amorphous Hf0.6Sc0.4O1.8 on GaN / r2SCAN with hybrid band edges (remark: a learned potential made the glass; this method failed a lab check: barrier for electrons) / conduction-edge offset (Hf₀.₆Sc₀.₄O₁.₈ relative to GaN) 1.964 eV
a-Zr₀.₈P₀.₂O₁.₂₈N₀.₅₅/GaN interface / r2SCAN with hybrid band edges (remark: a learned potential made the glass; this method failed a lab check: barrier for electrons) / conduction-edge offset (Zr₀.₈P₀.₂O₁.₂₈N₀.₅₅ relative to GaN) 1.102 eV
NbB on 4H-SiC(0001) / r2SCAN with HSE06 band edges (remark: this method failed its lab check) / n-SBH 1.20 eV / p-SBH 1.93 eV
InGaP₂ (110) with a PdGa₅ overlayer / r2SCAN with HSE06 band edges (remark: this method failed its lab check) / n-SBH 0.97 eV / p-SBH 0.77 eV
α-Ga₂O₃ (0001) with a CaSi overlayer / r2SCAN with HSE06 band edges (remark: this method failed its lab check) / n-SBH -0.03 eV / p-SBH 4.65 eV
I41md NbP(001) on P-4m2 AlGaAs2(100) [zincblende (110)] / r2SCAN+rVV10 with HSE06 band edges (remark: this method failed a lab check: a barrier's change between two metals on one substrate) / n-SBH 1.08 eV / p-SBH 0.67 eV
Ag on Cd2SeTe(001) / r2SCAN with HSE06 band edges (remark: this method failed a lab check: a barrier's change between two contacts on one III–V crystal; this method failed a lab check: a barrier's change between two nitrides or other such compounds on Si or Ge) / n-SBH 0.09 eV / p-SBH 1.01 eV
R-3m LiPb(11-20) on Cmcm Ca3VN3(100) / r2SCAN+rVV10 with HSE06 band edges (remark: this method failed a lab check: a barrier's change between two metals on one substrate) / n-SBH 1.31 eV / p-SBH 0.60 eV